Calculated properties

When ilmenite TiNiO3 is calculated with vdW-DF2 (remark: not the ground state), the maximum site-projected spin moment is 1.523 Bohr magnetons. Experiment gives it an ordered moment of 2.2 μB (trigonal, for Ni, 4.2 K).